Simulation summary

At the revPBE level, SrRu2GeO6 (P4/mmm) (at 2 GPa) (remark: doubtful) shows a density of electronic states g(E) within roughly 0.2 eV on either side of the Fermi level of 0.472 states/eV per atom and a highest spin moment of any atom of 1.119 μB. According to WC, ZrTi2V2N5 (Immm) has a density of electronic states g(E) within roughly 0.2 eV on either side of the Fermi level of 0.601 states/eV per atom. According to rSCAN, HfTiN2 (P4/mmm) (using the HfZrN2 cell parameters) has a density of electronic states g(E) within roughly 0.2 eV on either side of the Fermi level of 0.466 states/eV per atom and an average Fermi velocity of 6.633 10⁵ m/s. At the GGA-PBEsol level, V6PtPd (Pm-3) (+0.75% (001) biaxial strain) shows a density of electronic states g(E) within roughly 0.2 eV on either side of the Fermi level of 1.410 states/eV per atom, an E_strained − E_unstrained of 1.984 meV atom⁻¹ and a ⟨σ∥⟩ (tension positive) of 3.267 GPa.